PET-OMat-S (machine-learned potential) run on Hf4TiW (Amm2) finished: E_f = 0.1 eV/atom
GGA-PBEsol run on ordered Sr0.5Ca0.5P2 (C2) finished: E_f = -0.7 eV/atom
GGA-PBEsol run on Cs4ZnCdSb2H2 (Pm), +1% uniaxial strain parallel to [001] (remark: doubtful) finished: harmonic mean of the directional hole effective masses = 0.382 m₀
r²SCAN run on LiCaFeO3 (C2) (remark: doubtful) finished: electron band mass = 4.35 m₀
r²SCAN run on Mg2SnSi2O8 (C2/m) finished: volume per atom = 10 Å³ per atom
GGA-PBEsol run on CsRbMgCrH6 (P3m1), AFM, alternating (10-11) planes finished: volume per atom = 16 Å³ per atom
GGA-PBEsol run on Nb8CuNi3 (C2/m) finished: incompressibility = 193 GPa
rev-vdW-DF2 run on Ge2HfSe2Te2 (C2/m) finished: DOS within ~0.2 eV of E_F = 0.130 states/eV per atom